Calculated properties

We ran HSE06 on r²SCAN geometries on I-doped SnO2 (P42/mnm, 3.12% of O sites substituted, 1.7×10²¹ cm⁻³) (periodic neutral dopants, r2SCAN lattice of the undoped material, dopant site symmetry m, SOC not included) (remark: this method missed its lab check; the host is distorted throughout the cell; another form is close in energy, and other methods may prefer it; the Fermi level is uncertain) and found that its Fermi level above the valence band edge is 4.506 eV and its rise of the absorption edge is 1.915 eV.
We ran DFT-r2SCAN on F-43m BAs with [Te_As] = 2.3×10²¹ cm⁻³ (6.25% of As sites) (periodic neutral impurities, r2SCAN lattice of the undoped host, spin-orbit coupling neglected) (remark: the same calculation in HSE06 missed its lab check) and found that its Fermi level above the valence band edge is 1.737 eV, its optical effective mass of the electrons is 0.407 m_e and its unscreened plasma energy is 2.78 eV.
When tin-doped AlP (F-43m) with a dopant concentration of 3.8×10²⁰ atoms/cm³ (1.56% of the aluminum replaced) (periodic neutral impurities, r2SCAN lattice of the undoped host, spin-orbit coupling neglected) is calculated with TASK on r²SCAN geometries (remark: the same calculation in HSE06 missed its lab check), the Fermi level above the valence band edge is 2.691 eV, the optical effective mass of the electrons is 0.397 m_e and the unscreened plasma energy is 1.15 eV.
When MgZnO2 (Pmc21) with Al on 3.12% of the Zn sites (6.6×10²⁰ cm⁻³) (ordered alloy, periodic array of neutral dopants, at the undoped r2SCAN lattice, no spin-orbit coupling) is calculated with TASK on r²SCAN geometries (remark: the same calculation in HSE06 missed its lab check), the Fermi level above the valence band edge is 4.411 eV, the rise of the absorption edge is 0.639 eV, the optical effective mass of the electrons is 0.458 m_e and the unscreened plasma energy is 1.41 eV.